DFT results

compound; space group; case; theory; remark; result; experimental value
ReSn4; I4/mmm; -; PET-OMat-S (machine-learned potential); -; volume per atom 25.7 A^3/atom; -
Al4GaP5; I-4; (001)-plane biaxial strain: +1.6%, cell clamped out of plane; DD-RSH-CAM; -; calculated E_g^dir 2.957 eV; -
Al4PN3; Pm-3m; -; HSE06; -; compression modulus 203 GPa; -
CsK2InCl4; P2/m; -; r²SCAN+rVV10; -; ΔH_f -1.93 eV atom⁻¹; -
magnesium orthogermanate; Imma; -; HSE06+BSE; -; BSE refractive index at 589 nm 1.857; Mg2GeO4 (spinel, Fd-3m): refractive index = 1.768 (at 589 nm)
BiK2Cs; Fm-3m; lattice fixed to that of CsK2Sb; DD-RSH-CAM; -; calculated E_g^dir 1.126 eV; -
ZnIr3; P-6m2; -; HSE12; -; calculated band gap 0.00 eV; -
AuCaBaP; F-43m; -; r2SCAN; without LO-TO splitting; highest-frequency Γ mode without LO–TO splitting 153 cm^-1; -
Ni2Ti; Cmcm; ε_[010] = -1%, uniaxial; HSE06; doubtful; calculated band gap 0.00 eV; -
Ca3SeC3; Cmmm; ε_[010] = +1%, uniaxial; PBEsol; -; volume per atom 20.8 A^3/atom; -
GaNi3Ba2; Pmm2; -; HISS; -; volume per atom 23.3 A^3/atom; -
AlScN2; I4_1/amd; (110)-plane biaxial strain: -4.5%; PBEsol; -; frequency of the lowest Γ-point optical mode (negative values denote imaginary frequencies) 106.5 cm^-1; -
Bi2Ca4O; I4/mmm; +4.5% [100]/[001] shear strain; DSH; -; calculated band gap 1.58 eV; -
SnRh2Y; I4/mmm; -; LDA+SOC; -; "near-Fermi-level density of states (DOS, window half-width ≈ 0.2 eV) 0.442 states/eV per atom; average Fermi velocity 4.878 10⁵ m/s"; -
In4NSbPAs; Cm; [010] axis strained by +1.5%, remaining dimensions unchanged; HSE06; -; "E_strain 2.077 meV atom⁻¹; axial stress under uniaxial loading (tensile positive) 1.754 GPa"; -
AlGa2PAs2; Imm2; -; LDA; -; calculated band gap 0.98 eV; -